First-principles data

crystal, symmetry, functional, E_g (r2SCAN starting point of G0W0) [eV]
Ca₂O₄Zr, Pbam, derived from DFT (r2SCAN), 4.37
Cu₂O₁₄Sr₉Zn₄, C2/m, derived from DFT (r2SCAN), 2.33
calcite-type BO₃Sc, R-3c, derived from DFT (r2SCAN), 4.81
AgIn3P2Te2, P-4m2, derived from DFT (r2SCAN), 0.35
CsCuO2, Cmcm, derived from DFT (r2SCAN), 1.35
Bi₂O₆Sr, P-31m, derived from DFT (r2SCAN), 1.77
Li₂O₁₄Sr₉Zn₄, C2/m, derived from DFT (r2SCAN), 2.64
Ag₂HgSe₄Si, I-4, derived from DFT (r2SCAN), 0.70